Simulation summary

Formula  Symmetry  System  Method  Remark  Highest zone-center phonon [cm⁻¹]
Al₂PAsO₈  #65  +1.2% shear strain between [001] and [100]  HSE06  without LO-TO splitting  912